Calculated properties

When Sn$_3$Ni$_2$ in P$\bar{3}$m1, trigonal is calculated with GGA-PBEsol, the stiffness matrix element C33 is 96.95 GPa, the stiffness matrix element C44 is 19.79 GPa, the maximum phonon frequency at Γ (simulation cell) is 176.6 cm^-1, the VRH Poisson's ratio is 0.391, the longitudinal acoustic velocity (polycrystalline average) is 3.840 km/s and the transverse acoustic velocity v$_T$ in polycrystalline form is 1.625 km/s.

We ran rMS-RPBEl on GaAl$_2$WHf$_2$ in C2/m, monoclinic and found that its electronic DOS in a window of about ±0.4 eV centered on the Fermi energy is 0.591 states/eV per atom.

We ran r²SCAN+D3(BJ) on VTe$_2$ in P$\bar{3}$m1, trigonal and found that its electronic DOS in a window of about ±0.4 eV centered on the Fermi energy is 0.703 states/eV per atom, its spin polarisation in the vicinity of the Fermi level is 72.03 %, its stiffness matrix element C11 is 21.24 GPa, its stiffness matrix element C12 is 88.34 GPa, its stiffness matrix element C13 is 24.75 GPa and its stiffness matrix element C33 is 34.40 GPa.

We ran B3LYP on CdHgS$_2$ in Cm, monoclinic and found that its calculated E$_{gap}$ is 1.39 eV.

When CdHgTe2 in P4/mmm (3 + 3 superlattice) is calculated with HSE06, the calculated E$_{gap}$ is 0.00 eV.

We ran r²SCAN on Ru$_2$ZrSi$_2$ in I4/mmm, tetragonal and found that its enthalpy of formation is -0.84 eV/atom.

When SnAgPd$_2$ in Fm$\bar{3}$m, cubic is calculated with GGA-PBEsol, the electronic DOS in a window of about ±0.4 eV centered on the Fermi energy is 0.389 states/eV per atom.

When VIr2 in C2/m is calculated with r²SCAN+D3(BJ), the enthalpy of formation is -0.45 eV/atom.

We ran GGA-PBEsol on Ni3C in P6322 and found that its volume per atom is 9.5 Å^3/atom.

When ordered SrYCuSe0.5S0.5Te2 in Amm2 is calculated with GGA-PBEsol, the enthalpy of formation is -1.36 eV/atom.

We ran r²SCAN on Ni$_3$RuFeCa in P6/mmm, hexagonal (superlattice period 2 + 2) and found that its enthalpy of formation is 0.02 eV/atom.

When Cu$_2$Pt$_3$ in R$\bar{3}$m, rhombohedral is calculated with GGA-PBEsol, the stiffness matrix element C33 is 348.5 GPa, the stiffness matrix element C44 is 51.05 GPa, the maximum phonon frequency at Γ (simulation cell) is 260.1 cm^-1, the VRH Poisson's ratio is 0.349, the longitudinal acoustic velocity (polycrystalline average) is 4.478 km/s and the transverse acoustic velocity v$_T$ in polycrystalline form is 2.156 km/s.

When Ga$_3$In$_3$P$_4$As$_2$ in C222, orthorhombic (superlattice period 1 + 1) is calculated with HSE06, the average bond length from Ga to its 4 closest atoms is 2.424 Å.

When IrCo4 in I4/m is calculated with PBEsol+DMFT, the largest screened d-shell local moment in the paramagnetic phase is 0.480 Bohr magnetons, the largest instantaneous d-shell magnetic moment is 1.558 Bohr magnetons and the quasiparticle mass renormalisation is 1.776.

We ran SevenNet-0 (machine-learned potential) on CuCr$_3$ in Pm$\bar{3}$n, cubic and found that its K$_0$ is 232 GPa.

When KCuC2 in P42/mmc is calculated with MS-PBEl, the electron effective mass is 0.44 mₑ.